Calculated properties

According to DFT-PBEsol, Bi2 Ge1 O6 Zn1 (#146) has a lowest optical phonon frequency at Γ (imaginary shown as negative) of 89.27 1/cm.
At the PET-MAD-S 1.6 (machine-learned potential) level, ordered Sr0.5Ba0.5F2 (#123) shows a V/N of 18.0 Å³ per atom.
At the DFT-r2SCAN level, yttrium lanthanum chloride (YLaCl6) (#174) (+1% biaxial strain in the (0001) plane) shows a perpendicular strain ε_⊥ along the (0001) normal of -1.013 %.
According to DFT-PBEsol, Al1 As1 Cl1 Cu1 (#160) (+1.2% biaxial strain in the (0001) plane) has a direction-averaged hole mass m_h (harmonic mean) of 0.345 mₑ, a strain energy of 2.114 meV per atom and a ⟨σ_∥⟩ (tension positive) of 1.413 GPa.
At the PET-OMAD-S (machine-learned potential) level, Br2 Ca4 N1 Sb1 (#119) (at 2 GPa) shows a V/N of 24.6 Å³ per atom.
According to DFT-PBE, ordered Zr0.5Ti0.5N (#166) has a density of states within about 0.2 eV of the Fermi energy of 0.389 states/eV per atom and an average Fermi velocity of 6.765 10⁵ m/s.
At the DFT-PBEsol level, thallium gold oxide (TlAu3O2) (#164) shows a calculated lowest direct bandgap of 0.765 eV.
According to DFT-PBE, copper gallium aluminum oxide (Cu2GaAlO4) (#10) (at 5 GPa) has a calculated lowest direct bandgap of 1.429 eV.